DFT results

La2BiN (P4/nmm), r2SCAN structure
functional: GGA-PBEsol
remark: without dispersion, so weakly bound layers or chains may lie too far apart; it has a gap, or nearly one, in some functional, so may be no metal
resistivity–mean free path product for transport along a, constant-λ approximation: 151 ×10⁻¹⁶ Ω m²
ρλ along the c axis at constant λ: 132 ×10⁻¹⁶ Ω m²
ρλ product (constant mean free path, from the direction-averaged conductivity): 144 ×10⁻¹⁶ Ω m²

TiNiAs (Pnma), r2SCAN structure, axes b < a < c
functional: GGA-PBEsol
resistivity–mean free path product for transport along a, constant-λ approximation: 15.2 ×10⁻¹⁶ Ω m²
resistivity–mean free path product for transport along b, constant-λ approximation: 29.0 ×10⁻¹⁶ Ω m²
ρλ along the c axis at constant λ: 23.2 ×10⁻¹⁶ Ω m²
ρλ product (constant mean free path, from the direction-averaged conductivity): 20.9 ×10⁻¹⁶ Ω m²

A15 Mo3Ga, r2SCAN structure
functional: r²SCAN
ρ₀ × λ, isotropic constant electron mean free path: 13.3 ×10⁻¹⁶ Ω m²

Lu3Ni6Si2 (Im-3m), r2SCAN structure
functional: GGA-PBEsol
ρ₀ × λ, isotropic constant electron mean free path: 41.8 ×10⁻¹⁶ Ω m²

titanium arsenide (P6_3/mmc, no. 194), r2SCAN structure
functional: r²SCAN
resistivity–mean free path product for transport along a, constant-λ approximation: 20.9 ×10⁻¹⁶ Ω m²
ρλ along the c axis at constant λ: 32.4 ×10⁻¹⁶ Ω m²
ρλ product (constant mean free path, from the direction-averaged conductivity): 23.7 ×10⁻¹⁶ Ω m²

BaPtGe3 (I4mm), r2SCAN structure
functional: LAK
resistivity–mean free path product for transport along a, constant-λ approximation: 16.5 ×10⁻¹⁶ Ω m²
ρλ along the c axis at constant λ: 21.6 ×10⁻¹⁶ Ω m²
ρλ product (constant mean free path, from the direction-averaged conductivity): 17.9 ×10⁻¹⁶ Ω m²

rutile tantalum dioxide, r2SCAN structure
functional: r²SCAN
remark: the lattice has imaginary phonons at 295 K in one or more functionals
resistivity–mean free path product for transport along a, constant-λ approximation: 22.6 ×10⁻¹⁶ Ω m²
ρλ along the c axis at constant λ: 6.36 ×10⁻¹⁶ Ω m²
ρλ product (constant mean free path, from the direction-averaged conductivity): 12.2 ×10⁻¹⁶ Ω m²

PdGa (P2_13, no. 198), r2SCAN structure
functional: GGA-PBEsol
ρ₀ × λ, isotropic constant electron mean free path: 16.5 ×10⁻¹⁶ Ω m²

Y2Pt (Pnma), r2SCAN structure, axes b < a < c
functional: r²SCAN+SOC
resistivity–mean free path product for transport along a, constant-λ approximation: 41.3 ×10⁻¹⁶ Ω m²
resistivity–mean free path product for transport along b, constant-λ approximation: 16.0 ×10⁻¹⁶ Ω m²
ρλ along the c axis at constant λ: 30.0 ×10⁻¹⁶ Ω m²
ρλ product (constant mean free path, from the direction-averaged conductivity): 25.0 ×10⁻¹⁶ Ω m²

LaPtGe (I4_1md, no. 109), r2SCAN structure
functional: r²SCAN
resistivity–mean free path product for transport along a, constant-λ approximation: 19.9 ×10⁻¹⁶ Ω m²
ρλ along the c axis at constant λ: 28.9 ×10⁻¹⁶ Ω m²
ρλ product (constant mean free path, from the direction-averaged conductivity): 22.2 ×10⁻¹⁶ Ω m²

LaNiSn (Pnma, no. 62), r2SCAN structure, axes b < c < a
functional: r²SCAN
resistivity–mean free path product for transport along a, constant-λ approximation: 18.7 ×10⁻¹⁶ Ω m²
resistivity–mean free path product for transport along b, constant-λ approximation: 21.4 ×10⁻¹⁶ Ω m²
ρλ along the c axis at constant λ: 30.9 ×10⁻¹⁶ Ω m²
ρλ product (constant mean free path, from the direction-averaged conductivity): 22.6 ×10⁻¹⁶ Ω m²

η-TiNi3 (P6_3/mmc, no. 194), r2SCAN structure
functional: HSE
resistivity–mean free path product for transport along a, constant-λ approximation: 50.0 ×10⁻¹⁶ Ω m²
ρλ along the c axis at constant λ: 29.3 ×10⁻¹⁶ Ω m²
ρλ product (constant mean free path, from the direction-averaged conductivity): 40.5 ×10⁻¹⁶ Ω m²

silver antimony telluride (R-3m, no. 166), r2SCAN structure
functional: HSE
remark: without dispersion, so weakly bound layers or chains may lie too far apart; the lattice has imaginary phonons at 295 K in one or more functionals
resistivity–mean free path product for transport along a, constant-λ approximation: 137 ×10⁻¹⁶ Ω m²
ρλ along the c axis at constant λ: 139 ×10⁻¹⁶ Ω m²
ρλ product (constant mean free path, from the direction-averaged conductivity): 137 ×10⁻¹⁶ Ω m²

ScNi (Pm-3m, no. 221), r2SCAN structure
functional: r²SCAN
ρ₀ × λ, isotropic constant electron mean free path: 7.18 ×10⁻¹⁶ Ω m²

Ca3Cu2Al7 (R-3m), r2SCAN structure
functional: LAK
resistivity–mean free path product for transport along a, constant-λ approximation: 13.7 ×10⁻¹⁶ Ω m²
ρλ along the c axis at constant λ: 24.9 ×10⁻¹⁶ Ω m²
ρλ product (constant mean free path, from the direction-averaged conductivity): 16.1 ×10⁻¹⁶ Ω m²

Pd5GaP (P4/mmm, no. 123), r2SCAN structure
functional: r²SCAN+SOC
remark: the lattice has imaginary phonons at 295 K in one or more functionals
resistivity–mean free path product for transport along a, constant-λ approximation: 42.9 ×10⁻¹⁶ Ω m²
ρλ along the c axis at constant λ: 28.5 ×10⁻¹⁶ Ω m²
ρλ product (constant mean free path, from the direction-averaged conductivity): 36.7 ×10⁻¹⁶ Ω m²

L12 ScPd3
functional: TASK
remark: not checked against measurements
ρ₀ × λ, isotropic constant electron mean free path: 13.3 ×10⁻¹⁶ Ω m²

Ca2Ag7 (Cmcm), r2SCAN structure, axes b < a < c
functional: LAK
resistivity–mean free path product for transport along a, constant-λ approximation: 17.1 ×10⁻¹⁶ Ω m²
resistivity–mean free path product for transport along b, constant-λ approximation: 17.1 ×10⁻¹⁶ Ω m²
ρλ along the c axis at constant λ: 15.1 ×10⁻¹⁶ Ω m²
ρλ product (constant mean free path, from the direction-averaged conductivity): 16.4 ×10⁻¹⁶ Ω m²

NaGe6As6 (C2/m, no. 12), r2SCAN structure, axes b < c < a
functional: LAK
ρλ product (constant mean free path, from the direction-averaged conductivity): 37.3 ×10⁻¹⁶ Ω m²

LuNiC2 (Amm2, no. 38), r2SCAN structure, axes a < b < c
functional: LAK
remark: the lattice has imaginary phonons at 295 K in one or more functionals
resistivity–mean free path product for transport along a, constant-λ approximation: 9.85 ×10⁻¹⁶ Ω m²
resistivity–mean free path product for transport along b, constant-λ approximation: 37.2 ×10⁻¹⁶ Ω m²
ρλ along the c axis at constant λ: 78.8 ×10⁻¹⁶ Ω m²
ρλ product (constant mean free path, from the direction-averaged conductivity): 21.3 ×10⁻¹⁶ Ω m²

Li2PtGa (F-43m, no. 216)
functional: r²SCAN+SOC
remark: not checked against measurements
ρ₀ × λ, isotropic constant electron mean free path: 8.95 ×10⁻¹⁶ Ω m²

LaIrSi3 (I4mm, no. 107), r2SCAN structure
functional: r²SCAN
resistivity–mean free path product for transport along a, constant-λ approximation: 19.8 ×10⁻¹⁶ Ω m²
ρλ along the c axis at constant λ: 18.0 ×10⁻¹⁶ Ω m²
ρλ product (constant mean free path, from the direction-averaged conductivity): 19.2 ×10⁻¹⁶ Ω m²

La4Rh3 (I-43d, no. 220), r2SCAN structure
functional: HSE
ρ₀ × λ, isotropic constant electron mean free path: 25.4 ×10⁻¹⁶ Ω m²

TiSnSb (Fddd, no. 70), r2SCAN structure, axes a < b < c
functional: HSE
resistivity–mean free path product for transport along a, constant-λ approximation: 20.1 ×10⁻¹⁶ Ω m²
resistivity–mean free path product for transport along b, constant-λ approximation: 18.5 ×10⁻¹⁶ Ω m²
ρλ along the c axis at constant λ: 28.4 ×10⁻¹⁶ Ω m²
ρλ product (constant mean free path, from the direction-averaged conductivity): 21.6 ×10⁻¹⁶ Ω m²